Computed values

| Formula | Symmetry | Functional | Calculated direct gap E_g,dir [eV] |
|---|---|---|---|
| Pb3HgZnS5 | No. 160 | HSE06 | 1.747 |